Sr₅SSe₄ (No. 139), under an applied pressure of 1 GPa | r²SCAN (remark: without LO-TO splitting) | maximum zone-center phonon frequency (no LO-TO splitting): 239 cm-1